Computed values

Calculations on a Zn atom (with a share of the trapped electrons; neighbours O at 1.90 and 1.94 Å; nearest metal Ga at 2.57 Å; 1.44 Å from the defect) at an O vacancy (charge 0; the missing O was bonded to 1 In, 1 Ga and 1 Zn; nearest metals Zn at 1.4 Å, Ga at 1.7 Å, In at 1.9 Å, Zn at 2.8 Å and Zn at 3.4 Å) in low-density amorphous InGaZnO4 (5.53 g/cm³) with LAK ΔSCF on r2SCAN geometries (remark: not checked against measurements; a learned potential made the glass) yield a Zn 2p chemical shift in binding energy, referenced to the average of all Zn sites in the defect-free film of 0.36 eV. Calculations on a Zn atom (neighbours O at 1.96, 1.98 and 2.06 Å; H at 1.67 Å; nearest metal In at 2.92 Å; 1.67 Å from the defect) at interstitial H (charge -1; as H on metal; nearest metals Zn at 1.7 Å, In at 1.8 Å, Ga at 2.8 Å, In at 3.2 Å and Zn at 3.2 Å) in a-InGaZnO (In:Ga:Zn = 1:3:2) with HSE06 ΔSCF on r2SCAN geometries (remark: not checked against measurements; a learned potential made the glass; the structure isn't a minimum in HSE06; usually not the lowest form at this charge; without the cell's charged background, about 0.2 eV higher per unit of positive charge) yield a Zn 2p chemical shift in binding energy, referenced to the average of all Zn sites in the defect-free film of 0.19 eV. With r2SCAN ΔSCF, we obtain for a Zn atom (with a share of the trapped electrons; neighbours O at 1.95, 1.99 and 2.11 Å; nearest metal Ga at 2.34 Å; 3.88 Å from the defect) at interstitial H (charge -1; as a hydroxyl; nearest metals Zn at 2.3 Å, Zn at 2.4 Å, Ga at 2.5 Å, Ga at 2.6 Å and In at 2.6 Å) in a-InGaZnO (In:Ga:Zn = 3:1:1) (remark: not checked against measurements; a learned potential made the glass; it may ionize in a larger cell; metals trap two of the electrons, and in HSE06 such forms are almost never as stable as charge +1; without the cell's charged background, about 0.2 eV higher per unit of positive charge) a Zn 2p chemical shift in binding energy, referenced to the average of all Zn sites in the defect-free film of -0.15 eV. With LAK ΔSCF on r2SCAN geometries, we obtain for a Zn atom (with a share of the trapped electrons; neighbours O at 1.94, 2.08 and 2.14 Å; nearest metal Zn at 2.49 Å; 3.65 Å from the defect) at interstitial H (charge -1; as a hydroxyl; nearest metals Zn at 2.5 Å, Ga at 2.6 Å, Zn at 2.6 Å, Zn at 2.6 Å and Zn at 2.6 Å) in amorphous Ga-Zn oxide (Ga:Zn = 1:1) (remark: not checked against measurements; a learned potential made the glass; it may ionize in a larger cell; metals trap two of the electrons, and in HSE06 such forms are almost never as stable as charge +1; includes a lasting rearrangement of the glass; without the cell's charged background, about 0.2 eV higher per unit of positive charge) a Zn 2p chemical shift in binding energy, referenced to the average of all Zn sites in the defect-free film of -0.80 eV. Calculations on a Zn atom (bonded to 2 O at 1.92 to 2.04 Å and 1 In at 2.60 Å; 1.5 Å from the defect's centre; 2.5 Å into the amorphous In3GaZn2O8 from the interface) at an O vacancy (charge 0; 2.8 Å into the amorphous In3GaZn2O8 from the interface) in a stack of Al2O3 on In3GaZn2O8 (both amorphous) with HSE06 ΔSCF (remark: atoms' shifts narrowly missed their lab check; one small model of the interface; includes a wider rearrangement of the stack) yield a Zn 2p chemical shift from the average binding energy in the bulk-like region of the amorphous In3GaZn2O8 in the absence of the defect of -0.04 eV. Calculations on a Zn atom (neighbours O at 2.05, 2.09, 2.10, 2.18 and 2.20 Å; nearest metal Zn at 3.00 Å) in a-InGaZnO (In:Ga:Zn = 2:1:2) (defect-free, quenched sample 2) with r2SCAN ΔSCF (remark: not checked against measurements; a learned potential made the glass) yield a Zn 2p chemical shift in binding energy, referenced to the average of all Zn sites in the defect-free film of 0.40 eV. With HSE06 ΔSCF on r2SCAN geometries, we obtain for a Zn atom (with a share of the trapped electrons; neighbours O at 1.94, 2.07 and 2.08 Å; nearest metal In at 2.78 Å; 2.22 Å from the defect) at an O vacancy holding one H (charge -1; as H on metal; the missing O was bonded to 2 In and 2 Zn; nearest metals In at 2.1 Å, Zn at 2.2 Å, Zn at 2.3 Å, In at 2.4 Å and In at 2.8 Å) in a-InGaZnO (In:Ga:Zn = 4:2:3) (remark: not checked against measurements; a learned potential made the glass; it may ionize in a larger cell; metals trap two of the electrons, and in HSE06 such forms are almost never as stable as charge +1; without the cell's charged background, about 0.2 eV higher per unit of positive charge) a Zn 2p chemical shift in binding energy, referenced to the average of all Zn sites in the defect-free film of -0.43 eV. Calculations on a Zn atom (neighbours O at 1.91, 1.96 and 2.02 Å; H at 1.65 Å; nearest metal Zn at 3.01 Å; 1.65 Å from the defect) at an O vacancy holding two H (charge 0; as two H on metals; the missing O was bonded to 4 Zn; nearest metals Zn at 1.9 Å, Zn at 2.0 Å, Zn at 2.1 Å, Zn at 2.1 Å and Zn at 3.7 Å) in a-InGaZnO (In:Ga:Zn = 1:1:4) with LAK ΔSCF on r2SCAN geometries (remark: not checked against measurements; a learned potential made the glass; includes a lasting rearrangement of the glass) yield a Zn 2p chemical shift in binding energy, referenced to the average of all Zn sites in the defect-free film of -0.22 eV. With LAK ΔSCF on r2SCAN geometries, we obtain for a Zn atom (neighbours O at 1.91, 1.94, 1.96 and 2.15 Å; nearest metal Ga at 2.90 Å; 3.14 Å from the defect) at an O vacancy (charge +2; the missing O was bonded to 3 Ga; nearest metals Ga at 2.0 Å, Ga at 2.1 Å, Ga at 2.2 Å, Zn at 2.7 Å and Zn at 3.1 Å) in amorphous In-Ga-Zn oxide (In:Ga:Zn = 1:2:1) (remark: not checked against measurements; a learned potential made the glass; without the cell's charged background, about 0.2 eV higher per unit of positive charge) a Zn 2p chemical shift in binding energy, referenced to the average of all Zn sites in the defect-free film of -0.26 eV. With HSE06 ΔSCF on r2SCAN geometries, we obtain for a Zn atom (neighbours O at 1.90, 1.98, 2.02 and 2.06 Å; nearest metal Zn at 3.05 Å; 2.55 Å from the defect) at interstitial H (charge +1; as a hydroxyl; nearest metals Zn at 2.5 Å, Zn at 2.6 Å, In at 2.8 Å, Zn at 2.8 Å and Zn at 2.9 Å) in a-InGaZnO (In:Ga:Zn = 1:1:2) (remark: not checked against measurements; a learned potential made the glass; without the cell's charged background, about 0.2 eV higher per unit of positive charge) a Zn 2p chemical shift in binding energy, referenced to the average of all Zn sites in the defect-free film of -0.16 eV. Calculations on S on O's site in wurtzite ZnO (space group P63mc) (charge 0, atom: Zn with 3 O at 1.96 to 1.97 Å and 1 S at 2.24 Å, 2.2 Å from the defect) with r2SCAN ΔSCF (remark: such values missed their lab check, which had only other elements) yield an EB(Zn 2p) − EB(Zn 2p, perfect crystal) of 0.13 eV, a Zn 2p BE shift due to initial-state effects, relative to the perfect lattice of 0.47 eV and a ΔEB(Zn 2p) due to final-state effects (vs. the pristine host) of -0.34 eV. With HSE06 ΔSCF on r2SCAN geometries, we obtain for a Zn atom (with a share of the trapped electrons; neighbours O at 1.97, 2.04 and 2.05 Å; nearest metal In at 2.73 Å; 5.01 Å from the defect) at interstitial H (charge -1; as a hydroxyl; nearest metals Zn at 2.3 Å, In at 2.6 Å, In at 2.8 Å, Zn at 2.9 Å and In at 2.9 Å) in a-InGaZnO (In:Ga:Zn = 5:1:6) (remark: not checked against measurements; a learned potential made the glass; it may ionize in a larger cell; metals trap two of the electrons, and in HSE06 such forms are almost never as stable as charge +1; without the cell's charged background, about 0.2 eV higher per unit of positive charge) a Zn 2p chemical shift in binding energy, referenced to the average of all Zn sites in the defect-free film of -0.33 eV. With r2SCAN ΔSCF, we obtain for a Zn atom (neighbours O at 1.90, 1.91 and 1.93 Å; nearest metal Zn at 3.09 Å; 2.34 Å from the defect) at an O vacancy (charge +2; the missing O was bonded to 4 Zn; nearest metals Zn at 1.9 Å, Zn at 2.3 Å, Zn at 2.3 Å, Zn at 2.6 Å and Zn at 3.1 Å) in amorphous In-Zn-O with In:Zn = 1:5 (remark: not checked against measurements; a learned potential made the glass; without the cell's charged background, about 0.2 eV higher per unit of positive charge) a Zn 2p chemical shift in binding energy, referenced to the average of all Zn sites in the defect-free film of 0.60 eV. With r2SCAN ΔSCF, we obtain for a Zn atom (neighbours O at 1.90, 1.93 and 1.96 Å; nearest metal Zn at 2.83 Å; 2.27 Å from the defect) at an O vacancy (charge +2; the missing O was bonded to 1 In and 3 Zn; nearest metals Zn at 2.1 Å, In at 2.2 Å, Zn at 2.3 Å, Zn at 2.4 Å and In at 3.4 Å) in amorphous In-Zn-O with In:Zn = 1:3 (remark: not checked against measurements; a learned potential made the glass; includes a lasting rearrangement of the glass; without the cell's charged background, about 0.2 eV higher per unit of positive charge) a Zn 2p chemical shift in binding energy, referenced to the average of all Zn sites in the defect-free film of 0.53 eV.